According to rev-vdW-DF2 with spin-orbit coupling, a 4-layer GaSe stack in AbbA BccB CaaC AccA stacking order (stacking written from the bottom layer up, anion sites capitalized) (remark: not checked against measurements) has a layer 1 character of the conduction-band minimum (bottom layer = 1) of 23 %, a layer 2 character of the conduction-band minimum (bottom layer = 1) of 30 %, a layer 3 character of the conduction-band minimum (bottom layer = 1) of 28 % and a layer 4 character of the conduction-band minimum (bottom layer = 1) of 19 %.